Formula, Symmetry, Functional, Result
InGa2AlO6, R3, MACE-MPA-0 (machine-learned potential), Voigt–Reuss–Hill shear modulus 84.95 GPa; Hill-averaged Young's modulus 220.8 GPa; C11 334.9 GPa; C12 148.6 GPa; C13 103.8 GPa; C33 284.7 GPa
MgCl2, I-42d, DFT-PBE, Voigt–Reuss–Hill shear modulus 2.64 GPa; Hill-averaged Young's modulus 6.52 GPa; C11 7.41 GPa; C12 -0.03 GPa; C13 4.32 GPa